First-principles data

When CeCuOSe [P4/nmm] is calculated with HSE06, the calculated Eg^dir is 2.54 eV.

We ran r²SCAN shifted to the HSE06 gap + SOC on bismuth sulphide [R-3c] and found that its calculated E_onset − Eg is 0.24 eV, its energy at which direct absorption first reaches 10 per micrometre is 1.72 eV, its optical absorption coefficient for vertical transitions at a wavelength of 589 nm is 36 per μm and its limiting efficiency of a 0.5-micrometre-thick solar cell based on the direct absorption spectrum is 24.8 %.